Calculations on KCaLuH6 (P-6m2) with SevenNet-0 (machine-learned potential) (remark: without LO-TO splitting) yield a highest Γ-point phonon frequency of 1608 cm-1.

Calculations on Zr2GeSiO8 (Cmm2) (on the lattice of Zr2TiSiO8) with PBE0 yield a calculated lowest direct band-gap energy E_dir of 4.846 eV.

Calculations on VLi2S2 (P-4m2) with DFT (PBEsol) (remark: doubtful: it includes the strain energy of another functional's geometry) yield a formation energy per atom of -0.93 eV/atom.

Calculations on TaHf2S5Se (P3m1) (+2% uniaxial strain along [1-100]) with DFT (PBE) yield a mean density of states in a window of roughly ±0.2 eV centred on E_F of 0.277 states/eV per atom.